formula  system  method  remark  result
the aqueous cleavage of the Si-O bond of Si(NHSiH3)(OSiH3)(OH)-OSiH3 (a cluster model of silicon oxynitride) by HF2⁻  3 further explicit waters, etchant at 1 mol/L, associative path  PBE0-D3(BJ)/SMD//B3LYP-D4  this method missed its lab check  maximum Gibbs energy rise from the reactants or any minimum to a later transition state at 25 °C 50.0 kJ mol⁻¹; decadic logarithm of the Eyring–Polanyi rate per bond in s⁻¹ at 25 °C with etchant at 1 mol dm⁻³ 4.0
HF-induced Si–O scission of Si(NH2)3-OSiH3 (SiON cluster model) in water  1 M etchant, 3 more waters treated explicitly, associative channel  r²SCAN-D4/SMD//B3LYP-D4  this method missed its lab check; probably overstates the barrier, as another protonated group would leave first  ΔG‡(25 °C, largest rise from reactants or any earlier minimum, incl. off-path) 75.6 kJ mol⁻¹; decadic logarithm of the Eyring–Polanyi rate per bond in s⁻¹ at 25 °C with etchant at 1 mol dm⁻³ -0.5
aqueous-phase scission of the boron–nitrogen bond in B(OH)2-NHSiH3 (a molecular model for SiBN) by the HF2⁻ ion  1 M etchant, 3 more waters treated explicitly, associative channel  ωB97M-V/C-PCM//B3LYP-D4  this method missed its lab check  maximum Gibbs energy rise from the reactants or any minimum to a later transition state at 25 °C 71.4 kJ mol⁻¹; decadic logarithm of the Eyring–Polanyi rate per bond in s⁻¹ at 25 °C with etchant at 1 mol dm⁻³ 0.3
reaction in which H2O2 in water oxidizes the silicon–germanium bond of the SiGe model cluster Si(GeH3)F2-GeH3  with 3 extra water molecules treated explicitly, 1 mol L⁻¹ etchant, oxidation via a multistep mechanism  ωB97M-V/C-PCM//B3LYP-D4  this method missed its lab check; ωB97M-V's barriers for Ge and SiGe are far above those from measured etch rates  maximum Gibbs energy rise from the reactants or any minimum to a later transition state at 25 °C 85.8 kJ mol⁻¹; decadic logarithm of the Eyring–Polanyi rate per bond in s⁻¹ at 25 °C with etchant at 1 mol dm⁻³ -2.2
aqueous-phase F⁻ attack that cleaves the Si–N bond of the SiN_x model cluster Si(NH2)2F-NHSiH3  associative alternative to the lowest reaction path identified, at 1 M etchant with 4 more explicit waters  LC-ωPBE-D3(BJ)/SMD//B3LYP-D4  this method missed its lab check; ωB97M-V's Si-N barriers are far below those from measured etch rates  maximum Gibbs energy rise from the reactants or any minimum to a later transition state at 25 °C 86.9 kJ mol⁻¹
Si-O bond breaking by HF(aq) plus H3O⁺(aq) in SiO2 modeled as a SiF3-OSi(OSiH3)3 cluster  microsolvated by 3 additional H2O, c(preassociated etchant) = 1 mol/L, associative path  ωB97M-V/SMD//B3LYP-D4  this method missed its lab check  maximum Gibbs energy rise from the reactants or any minimum to a later transition state at 25 °C 46.9 kJ mol⁻¹; per-bond log10 TST rate (rate in s⁻¹) for 1 M preassociated etchant at T = 25 °C 4.6
solution-phase oxidation by HO2⁻ of the Ge–Si linkage in Ge(SiH3)(OH)2–SiH3 (a cluster mimicking SiGe, with water as solvent)  3 extra explicit H2O, [etchant] = 1 M, multistep oxidation, not the lowest path found  DLPNO-CCSD(T)/CBS//B3LYP-D4 plus ωB97M-V/SMD solvation  this method missed its lab check; ωB97M-V's barriers for Ge and SiGe are far above those from measured etch rates  maximum Gibbs energy rise from the reactants or any minimum to a later transition state at 25 °C 28.2 kJ mol⁻¹
the aqueous cleavage of the Si-N bond of Si(NHSiH3)2(NH2)-NH2 (a cluster model of silicon nitride) by water (helped by H3PO4)  3 further explicit waters, etchant at 1 mol/L, associative path  ωB97M-V/C-PCM//B3LYP-D4  this method missed its lab check; ωB97M-V's Si-N barriers are far below those from measured etch rates  ΔG‡(25 °C, largest rise from reactants or any earlier minimum, incl. off-path) 72.4 kJ mol⁻¹; decadic logarithm of the Eyring–Polanyi rate per bond in s⁻¹ at 25 °C with etchant at 1 mol dm⁻³ 0.1
aqueous cleavage of the Si-H bond of Si-H at a corner of a ten-atom cage cut from silicon and capped with H, as on a (111) face (a cluster model of silicon) by F⁻  associative alternative to the lowest reaction path identified, at 1 M etchant with 3 more explicit waters  ωB97M-V/C-PCM//B3LYP-D4  this method missed its lab check  maximum Gibbs energy rise from the reactants or any minimum to a later transition state at 25 °C 153.2 kJ mol⁻¹
Si-Si bond cleavage in Si(SiH3)F2-SiH3 (a cluster model of silicon) by HF2⁻ in aqueous solution  1 M etchant, 3 more waters treated explicitly, associative channel  LC-ωPBE-D3(BJ)/SMD//B3LYP-D4  this method missed its lab check  maximum Gibbs energy rise from the reactants or any minimum to a later transition state at 25 °C 84.2 kJ mol⁻¹; decadic logarithm of the Eyring–Polanyi rate per bond in s⁻¹ at 25 °C with etchant at 1 mol dm⁻³ -2.0
the aqueous cleavage of the In-As bond of In(OH)2(H2O)-AsH2 (a cluster model of InAs) by H2SO4  3 further explicit waters, etchant at 1 mol/L, its parts already together, a path on which the metal first binds the new group  PBE0-D3(BJ)/SMD//B3LYP-D4  this method missed its lab check; the metal has fewer neighbors than in many solids, so may react far more easily than its film; the metal may hold too few waters; ωB97M-V's barriers on metals are below measured ones  maximum Gibbs energy rise from the reactants or any minimum to a later transition state at 25 °C 96.0 kJ mol⁻¹; per-bond log10 TST rate (rate in s⁻¹) for 1 M preassociated etchant at T = 25 °C -4.0
aqueous Si(OH)3-C(SiH3)3 + H2O reaction (Si–C cleavage, cluster model of SiC or SiCO)  +3 explicit H2O, pure H2O, direct, no adduct  r²SCAN-D4/SMD//B3LYP-D4  this method missed its lab check  maximum Gibbs energy rise from the reactants or any minimum to a later transition state at 25 °C 108.8 kJ mol⁻¹; log10 of the Eyring rate constant per bond (s⁻¹) in pure water at 25 °C -6.3
the aqueous cleavage of the Si-O bond of Si(OSiH3)2(NH2)-OSiH3 (a cluster model of silicon oxynitride) by HF2⁻  3 further explicit waters, etchant at 1 mol/L, an alternative to the lowest path found, associative path  r²SCAN-D4/SMD//B3LYP-D4  this method missed its lab check  maximum Gibbs energy rise from the reactants or any minimum to a later transition state at 25 °C 76.0 kJ mol⁻¹
aqueous oxidation of the Si-H bond of Si-H at a corner of a ten-atom cage cut from silicon and capped with H, as on a (111) face (a cluster model of silicon) by H2O2  1 M etchant plus 3 more explicit water molecules, one-step oxidation channel, not the lowest channel identified  r²SCAN-D4/SMD//B3LYP-D4  this method missed its lab check  maximum Gibbs energy rise from the reactants or any minimum to a later transition state at 25 °C 92.3 kJ mol⁻¹
the aqueous cleavage of the Si-O bond of Si(NH2)2(OH)-OSiH3 (a cluster model of silicon oxynitride) by H3PO4  3 further explicit waters, etchant at 1 mol/L, associative path  ωB97M-V/SMD//B3LYP-D4  this method missed its lab check; probably overstates the barrier, as another protonated group would leave first; a lower path may exist  maximum Gibbs energy rise from the reactants or any minimum to a later transition state at 25 °C 72.4 kJ mol⁻¹; decadic logarithm of the Eyring–Polanyi rate per bond in s⁻¹ at 25 °C with etchant at 1 mol dm⁻³ 0.1; common logarithm of the per-bond second-order rate constant k_2 in L mol⁻¹ s⁻¹ (Eyring theory, 25 °C, infinite dilution) 10.0
the aqueous cleavage of the Si-C bond of Si(OSiH3)3-CH3 (a cluster model of a low-k organosilicate) by HF  3 further explicit waters, etchant at 1 mol/L, an alternative to the lowest path found, associative path  ωB97M-V/SMD//B3LYP-D4  this method missed its lab check  maximum Gibbs energy rise from the reactants or any minimum to a later transition state at 25 °C 178.1 kJ mol⁻¹